Computed values

- KSmSe2 in R-3m, +1% uniaxial strain along [11-20]: r2SCAN total magnetic moment per atom 1.25 Bohr magnetons per atom
- Y2TeS in R-3m: LDA (VWN) density of states N(E) averaged over approximately E_F ± 0.2 eV 0.369 states/eV per atom, avg. Fermi velocity v_F 3.812 10⁵ m/s
- HfPd₂In in P4/mmm: r2SCAN frequency of the lowest Γ-point optical mode (negative values denote imaginary frequencies) 84.51 cm-1
- Ti₅Cr₃C₂N₂ in C2: PBEsol cell volume per atom 11.5 Å3/atom